Calculations on a surface Mo atom (bonded to 10 Mo, and to O of the adsorbate; level with the adsorbate-free surface's top heavy atom; one of 3 alike) beside intact adsorbed HCOOH on adsorbate-free Mo(110) (surface coverage 0.89 nm⁻²) with r2SCAN+rVV10 yield a lower end of the Mo–Mo bond-length range of 2.66 Å, a longest Mo–Mo bond length of 3.30 Å and an interatomic distance of the Mo-O bond (substrate to adsorbate) of 2.13 Å.